[rev-vdW-DF2] NiCl2(ads) on NiSi2(111) with Si termination: minimum adsorbate–surface Ni–Si distance = 2.32 angstrom, nearest-neighbour distance from adsorbate Ni to surface Ni = 2.50 angstrom, minimum adsorbate–surface Cl–Si distance = 2.23 angstrom, longest Ni-Cl bond length in the adsorbate = 2.46 angstrom